First-principles data

With r²SCAN, we obtain for Sr₂RuRh₃Si₄ (space group #115) a G-modulus of 70.5 GPa, an elastic modulus (E) of 168 GPa, a Poisson's ratio (μ) of 0.19, a ρ of 6.41 g/cm3, a bulk modulus of 76.8 GPa and a Ranganathan–Ostoja-Starzewski anisotropy index of 1.2. Calculations on CuIn₂AsSe₂ (space group #119) with r2SCAN+rVV10 yield a G-modulus of 24.3 GPa, an elastic modulus (E) of 64.6 GPa, a Poisson's ratio (μ) of 0.33, a ρ of 5.71 g/cm3, a bulk modulus of 62.6 GPa and a Ranganathan–Ostoja-Starzewski anisotropy index of 0.90. With r²SCAN, we obtain for bismuth tetroxide (space group #141) a G-modulus of 18.1 GPa, an elastic modulus (E) of 51.5 GPa, a Poisson's ratio (μ) of 0.43, a ρ of 7.63 g/cm3, a bulk modulus of 115 GPa and a Ranganathan–Ostoja-Starzewski anisotropy index of 8.3. Calculations on C₅H₅AgN₂O₂ (space group #14) with r2SCAN+rVV10 yield a G-modulus of 11.4 GPa, an elastic modulus (E) of 30.4 GPa, a Poisson's ratio (μ) of 0.33, a ρ of 2.74 g/cm3, a bulk modulus of 22.1 GPa and a Ranganathan–Ostoja-Starzewski anisotropy index of 3.7. With r²SCAN, we obtain for PdAg6Au (space group P4/mmm) a G-modulus of 37.0 GPa, an elastic modulus (E) of 101 GPa, a Poisson's ratio (μ) of 0.36, a ρ of 11.6 g/cm3, a bulk modulus of 118 GPa and a Ranganathan–Ostoja-Starzewski anisotropy index of 1.1. With r2SCAN+U, we obtain for MnFe3O5 (space group Cmcm) a G-modulus of 64.0 GPa, an elastic modulus (E) of 172 GPa, a Poisson's ratio (μ) of 0.34, a ρ of 5.45 g/cm3, a bulk modulus of 183 GPa and a Ranganathan–Ostoja-Starzewski anisotropy index of 0.86. Calculations on Ag₄AuO₄ (space group #87) with r²SCAN yield a G-modulus of 15.3 GPa, an elastic modulus (E) of 43.6 GPa, a Poisson's ratio (μ) of 0.42, a ρ of 9.36 g/cm3, a bulk modulus of 85.2 GPa and a Ranganathan–Ostoja-Starzewski anisotropy index of 3.2. Calculations on LaY₃Se₄ (space group #221) with r2SCAN+rVV10 yield a G-modulus of 35.2 GPa, an elastic modulus (E) of 92.6 GPa, a Poisson's ratio (μ) of 0.32, a ρ of 6.03 g/cm3, a bulk modulus of 83.6 GPa and a Ranganathan–Ostoja-Starzewski anisotropy index of 4.9. Calculations on La₂RhPd₃Al₄ (space group #115) with r²SCAN yield a G-modulus of 20.8 GPa, an elastic modulus (E) of 58.5 GPa, a Poisson's ratio (μ) of 0.41, a ρ of 6.91 g/cm3, a bulk modulus of 105 GPa and a Ranganathan–Ostoja-Starzewski anisotropy index of 3.1. With r2SCAN+rVV10, we obtain for C2H2AgClN2S2 (space group P212121) a G-modulus of 7.8 GPa, an elastic modulus (E) of 20.8 GPa, a Poisson's ratio (μ) of 0.34, a ρ of 2.90 g/cm3, a bulk modulus of 19.1 GPa and a Ranganathan–Ostoja-Starzewski anisotropy index of 7.7. Calculations on Y₄Cu₃In (space group #25) with r²SCAN yield a G-modulus of 19.3 GPa, an elastic modulus (E) of 52.9 GPa, a Poisson's ratio (μ) of 0.37, a ρ of 5.92 g/cm3, a bulk modulus of 67.4 GPa and a Ranganathan–Ostoja-Starzewski anisotropy index of 3.6. Calculations on Pb₃Ga₁₀GeO₂₀ (space group #12) with r²SCAN yield a G-modulus of 49.8 GPa, an elastic modulus (E) of 130 GPa, a Poisson's ratio (μ) of 0.31, a ρ of 6.42 g/cm3, a bulk modulus of 111 GPa and a Ranganathan–Ostoja-Starzewski anisotropy index of 0.35. Calculations on HfZn₂₂ (space group #227) with r²SCAN yield a G-modulus of 52.7 GPa, an elastic modulus (E) of 134 GPa, a Poisson's ratio (μ) of 0.27, a ρ of 8.01 g/cm3, a bulk modulus of 97.6 GPa and a Ranganathan–Ostoja-Starzewski anisotropy index of 0.06. With r²SCAN, we obtain for ordered Ta₀.₅Nb₀.₅Pd₂ (space group #47) a G-modulus of 78.3 GPa, an elastic modulus (E) of 210 GPa, a Poisson's ratio (μ) of 0.34, a ρ of 12.4 g/cm3, a bulk modulus of 216 GPa and a Ranganathan–Ostoja-Starzewski anisotropy index of 1.5. Calculations on BaZn₂Ti₂O₇ (space group #44) with r²SCAN yield a G-modulus of 37.6 GPa, an elastic modulus (E) of 101 GPa, a Poisson's ratio (μ) of 0.34, a ρ of 5.21 g/cm3, a bulk modulus of 85.6 GPa and a Ranganathan–Ostoja-Starzewski anisotropy index of 4.9. Calculations on PbZrO3 (space group Imma) with r²SCAN yield a G-modulus of 76.0 GPa, an elastic modulus (E) of 197 GPa, a Poisson's ratio (μ) of 0.30, a ρ of 8.13 g/cm3, a bulk modulus of 162 GPa and a Ranganathan–Ostoja-Starzewski anisotropy index of 0.09. Experimentally, PbZrO3 (Pbam) has a density of 8.3 g/cm³. Experimentally, PbZrO3 (orthorhombic perovskite, Pbam) has a bulk modulus of 154 GPa. With r²SCAN, we obtain for CoCrN₂ (space group #122) a G-modulus of 58.6 GPa, an elastic modulus (E) of 160 GPa, a Poisson's ratio (μ) of 0.36, a ρ of 5.56 g/cm3, a bulk modulus of 193 GPa and a Ranganathan–Ostoja-Starzewski anisotropy index of 0.66. Calculations on Zr₄InGe (space group #124) with r²SCAN yield a G-modulus of 67.6 GPa, an elastic modulus (E) of 169 GPa, a Poisson's ratio (μ) of 0.25, a ρ of 7.12 g/cm3, a bulk modulus of 111 GPa and a Ranganathan–Ostoja-Starzewski anisotropy index of 0.30. Calculations on Zn₇Al₂ (space group #162) with r²SCAN yield a G-modulus of 27.6 GPa, an elastic modulus (E) of 75.1 GPa, a Poisson's ratio (μ) of 0.36, a ρ of 6.39 g/cm3, a bulk modulus of 88.5 GPa and a Ranganathan–Ostoja-Starzewski anisotropy index of 2.1. With r²SCAN, we obtain for CsZnBP₂O₈ (space group #2) a G-modulus of 17.4 GPa, an elastic modulus (E) of 44.9 GPa, a Poisson's ratio (μ) of 0.29, a ρ of 3.54 g/cm3, a bulk modulus of 34.5 GPa and a Ranganathan–Ostoja-Starzewski anisotropy index of 2.6. Experiment gives CsZnBP2O8 (P-1) a density of 3.545 g/cm³ (triclinic, calculated from X-ray cell). Calculations on BiCu₃Se₄ (space group #121) with r²SCAN yield a G-modulus of 16.9 GPa, an elastic modulus (E) of 46.6 GPa, a Poisson's ratio (μ) of 0.38, a ρ of 6.36 g/cm3, a bulk modulus of 63.8 GPa and a Ranganathan–Ostoja-Starzewski anisotropy index of 0.42. With r²SCAN, we obtain for Pd6SnTeS (space group I4mm) a G-modulus of 32.4 GPa, an elastic modulus (E) of 88.9 GPa, a Poisson's ratio (μ) of 0.37, a ρ of 9.59 g/cm3, a bulk modulus of 117 GPa and a Ranganathan–Ostoja-Starzewski anisotropy index of 0.09. Calculations on Sr₃AgFe₂O₈ (space group #25) with r2SCAN+U yield a G-modulus of 63.5 GPa, an elastic modulus (E) of 164 GPa, a Poisson's ratio (μ) of 0.30, a ρ of 5.66 g/cm3, a bulk modulus of 132 GPa and a Ranganathan–Ostoja-Starzewski anisotropy index of 0.70. Calculations on ordered YTe₀.₅S₀.₅ (space group #160) with r2SCAN+rVV10 yield a G-modulus of 50.6 GPa, an elastic modulus (E) of 126 GPa, a Poisson's ratio (μ) of 0.24, a ρ of 5.67 g/cm3, a bulk modulus of 81.8 GPa and a Ranganathan–Ostoja-Starzewski anisotropy index of 0.38.